| Compound | Case | Functional | Remark | Result |
|---|---|---|---|---|
| Al3Sc(111) slab with one Br atom substituted at the Al site 4.9 Å below its Al/Sc-terminated surface | - | r²SCAN+rVV10 on rescaled rev-vdW-DF2 geometries | the same calculation in rev-vdW-DF2 missed its lab check on pure metals | substitution energy (Br taken from gaseous HBr minus ½ H2, Al returned to solid Al) 1.96 eV |
| amorphous HfO2 with 6.7 OH per nm² | reaction O-H* + HfCpCl3 → O-HfCl3* + CpH (HfCpCl3 = trichloro(cyclopentadienyl)hafnium) at a full inhibitor layer of bis(dimethylamino)dimethylsilane (bound by SiMe2(NMe2)2 + H* → SiC4H12N* + C2H7N; 1.7 per nm²), less one molecule per cell,, 1.19 nm² cell, gas at 10 Pa | transition-state theory on rev-vdW-DF2//r²SCAN+rVV10 | not checked against measurements; a higher saddle may lie on the way; an unconfirmed saddle; includes a rearrangement of the surface; one patch of a glass that a learned potential made; other bonds change too; with estimated vibrations | log10 of the reverse rate constant in s⁻¹ (250 °C) 4.9 |
| N vacancy in a TiN(001)/monoclinic HfO2(010)/TiN(001) stack | electrode plane in contact with the oxide, interface 1, first shell of 5 Ti, defect coverage 9.4×10¹³ cm⁻² | PBEsol | one site in one model; only its sign was checked against measurements | shift of the electron barrier (positive if the effective work function rises) -0.06 eV |
| (2×1)-reconstructed Si0.5Ge0.5(100) surface with each dimer atom terminated by one chlorine atom | etch step (*Ge)2SiCl2 + HCl(g) → (*Ge)SiCl3 + *GeH (HCl breaking the Si-Ge back bond; once the site has reacted with 1 Cl2), attack on the 2.37 Å bond of the Si with pre-reaction bonds to Cl (2.03, 2.09 Å) and Ge (2.37, 2.43 Å), in a cell of 1.22 nm² | r²SCAN+rVV10 | this method missed its lab check on barriers; a lower path may exist; includes the strain of a crowded layer; one random arrangement of the alloy; other bonds change too | activation barrier (from the adsorbed state) 1.66 eV; transition-state energy (relative to the separated reactants) 1.47 eV; reverse barrier 1.47 eV; overall barrier (largest rise from any state to a later one) 1.66 eV |
| surface-bound HCOO on the (10-15) facet of ruthenium | surface cell area 1.35 nm² | optB88-vdW//rev-vdW-DF2 | - | mean formation energy per adsorbate (0.7 per nm², against H2O(g), CH4(g) and H2(g)) -0.08 eV; mean formation energy per adsorbate (3.0 per nm², against H2O(g), CH4(g) and H2(g)) 0.03 eV; mean formation energy per adsorbate (4.4 per nm², against H2O(g), CH4(g) and H2(g)) 0.12 eV; mean formation energy per adsorbate (5.9 per nm², against H2O(g), CH4(g) and H2(g)) 0.21 eV; mean formation energy per adsorbate (6.6 per nm², against H2O(g), CH4(g) and H2(g)) 0.36 eV; mean formation energy per adsorbate (7.4 per nm², against H2O(g), CH4(g) and H2(g)) 0.49 eV |
| gas-phase dissociation InMe(NMe2)2⁺ → InMe(NMe2) + NMe2⁺ | - | ωB97M-V//ωB97X-D3(BJ) | not checked against measurements; a ground state's spin is unsure; the ion is taken intact, though it has a lower isomer | dissociation energy at 0 K 4.36 eV |
| the reaction CH3C(CH)NCCH2* → CH3CCH* + CH2CN* on Si-terminated CoSi2(111) | - | harmonic transition-state theory on RPBE//rev-vdW-DF2 | - | log10 of the forward rate constant in s⁻¹ (200 °C) 0.2; log10 of the forward rate constant in s⁻¹ (300 °C) 2.4; log10 of the forward rate constant in s⁻¹ (400 °C) 3.9; log10 of the backward rate constant in s⁻¹ (300 °C, per site at unit coverages) 2.2 |
| first transition state in the aqueous oxidation of the Ga-P bond of Ga(OH)2(H2O)-PH2 (a cluster model of GaP) by HO2⁻ | 3 further explicit waters, etchant at 1 mol/L, multistep oxidation; at this point: P-O forms and O-O breaks | ωB97M-V/SMD//B3LYP-D4 | probably too high, as this functional overestimates saddles with a long O-O bond | Ga-P Wiberg bond order (bond to the leaving group) 0.82; intrinsic atomic orbital charge on the central Ga 1.11 e; intrinsic atomic orbital charge on the leaving P -0.07 e |